First-principles data

reaction of SiH(CH3)3 with H2 to form SiH2(CH3)2 and CH4 in the gas phase by PW6B95-D3(BJ)//ωB97X-D3(BJ) -> heat of reaction ΔH at 298 K -15.3 kJ mol⁻¹
amorphous In-Zn-O with In:Zn = 1:5, In atom (bonded to 6 O; 2.74 Å from the defect) at interstitial H (charge +1; as a hydroxyl; nearest metals Zn at 2.3 Å, Zn at 2.4 Å, In at 2.5 Å, In at 2.7 Å and Zn at 2.9 Å) by DFT (r2SCAN) (remark: such values missed their lab check, which had only other elements; a learned potential made the glass) -> ¹¹⁵In NMR quadrupolar coupling parameter C_Q -235 MHz, EFG asymmetry parameter η 0.58
InGaZnO4 (amorphous), reaction In-O + H2 → In-H + H-O of one molecule with one In-O bond, at one 2.09 Å bond picked for a low transition state, with the attacked In bonded to 5 O, and the leaving O to 1 Zn and 2 In at angles of 93° and 132° to the bond by transition-state theory on r²SCAN+rVV10 (remark: not checked against measurements; a learned potential made the glass; other bonds change too; may be several orders of magnitude too high; the search is unsure in glasses with a metal; reducing the cations instead may be far more favourable; no tunnelling or back reaction) -> log10 of the rate constant in s⁻¹ from the pre-reaction complex at 25 °C 9.6
ordered Hf0.5Zr0.5O2 [No. 7], Ta–Sc complex (Ta_{Hf}–Sc_{Hf}), polar orthorhombic phase, Hf and Zr in alternate (001) planes, charge +1, spin 1/2, about C1 symmetry, nucleus: O with 1 Hf at 2.02 Å, 1 Zr at 2.13 Å and 1 Sc at 2.15 Å, 2.68 Å from the atom with the most spin by hybrid DFT (HSE06) -> net p-electron spin within the atom's projector augmented-wave sphere 0.044 electrons
h-BN [No. 194], B on the N site, at the measured lattice, charge -1, spin 1/2, about C3v symmetry, nucleus: N with 3 B at 1.44 to 1.45 Å, 4.08 Å from the atom with the most spin, mean of 3 alike by r²SCAN on HSE06 geometries -> quadrupolar coupling constant C_Q for nitrogen-14 -0.07 MHz, ∫(ρ↑ − ρ↓) dV over the atom's Voronoi cell 0.004 electrons
WSi2 [No. 139], Ge in solid solution, rich limits set by the pure elements or spontaneous vacancies, ignoring other compounds by PBEsol on r²SCAN geometries (remark: not checked against measurements; may not be converged with the cell's size; this route is in doubt) -> activation energy for interstitial diffusion at equilibrium under W-rich conditions, referenced to the most stable site 8.94 eV, activation energy for interstitial diffusion at equilibrium under Si-rich conditions, referenced to the most stable site 8.27 eV
non-crystalline In–Ga–Zn oxide with [In]:[Ga]:[Zn] = 3:1:2, Zn atom (neighbours O at 1.95, 2.02 and 2.03 Å; H at 1.75 Å; nearest metal In at 2.93 Å; 1.74 Å from the defect) at an O vacancy holding one H (charge -1; as H on metal; the missing O was bonded to 1 In and 3 Zn; nearest metals Zn at 1.7 Å, Zn at 1.9 Å, In at 2.0 Å, Zn at 2.1 Å and Zn at 3.3 Å) by DFT (r2SCAN) (remark: not checked against measurements; a learned potential made the glass; it may ionize in a larger cell; metals trap two of the electrons, and in HSE06 such forms are almost never as stable as charge +1; without the cell's charged background, about 0.2 eV higher per unit of positive charge; with the core hole its sign may differ) -> Zn 1s binding energy shift without final-state effects, relative to the Zn average in the defect-free film 0.70 eV, initial-state Zn 1s core-level shift (CLS) from the same atom's binding energy in the pristine structure 0.78 eV
Ruddlesden-Popper-type Sr5Ti4O13 in which Sr is partly replaced by La and Na (1 and 1, respectively, per 2 formula units), lowest arrangement found, stress-free, space group P1 by r²SCAN+rVV10 (remark: not checked against measurements) -> La effective coordination number 10.5, largest lanthanum shift from the ideal position 0.04 angstrom, average distance from Na to its bonded neighbors 2.672 angstrom, smallest nearest-neighbor distance around Na 2.498 angstrom, Na effective coordination number 8.7, largest sodium shift from the ideal position 0.04 angstrom
α-quartz SiO2 [No. 154], Li–N complex (Li_{i}–N_{O}), charge +1, spin 1/2, about C1 symmetry, nucleus: Si with 3 O at 1.59 to 1.64 Å, 1 N at 1.72 Å and 1 Li at 2.58 Å, 1.72 Å from the atom with the most spin by hybrid DFT (HSE06) (remark: the isotropic part lacks core polarization) -> isotropic part of the ²⁹Si hyperfine tensor 35.6 MHz, ²⁹Si dipolar hyperfine coupling T (A∥ = a_iso + 2T) -0.64 MHz
a Ga vacancy near the interface of SiO2 on the polar faces of GaN, 5.9 Å into the GaN from interface 1, the Ga face, (0001), of GaN against SiO2, at a site bonded to 4 N by DFT (r2SCAN) (remark: one site in one model; shallow levels aren't counted; the defect moves or rebonds away from this site) -> energetically favoured charge state with E_F at the top of the GaN valence band 3 e, thermodynamically stable charge state at E_F = E_CBM in GaN -3 e
amorphous Si3N4 surface terminated with 4.3 NH2 and 4.3 NH groups per nm², band of the Si-N stretch of NH2 bonded to Si (mixed with the wag of NH2 bonded to Si; the lower in wavenumber of 2 such; one mode per cell) at the reacting site before the step N-H* + SiMe3(NMe2) → N-SiMe3* + HNMe2, 1.2 nm² cell by rev-vdW-DF2 (remark: one small patch, and a learned potential made the glass) -> mean internuclear distance r of the bonds taking part in the stretch 1.751 angstrom
saddle point for the gas-phase WOCl3F + HF → WOCl2F2 + HCl protonolysis reaction, singlet path by ωB97X-D3(BJ) -> magnitude of ν_imag 380 cm^-1, sum of Hirshfeld atomic charges Σq over the fragment from reactant 1 -0.01 e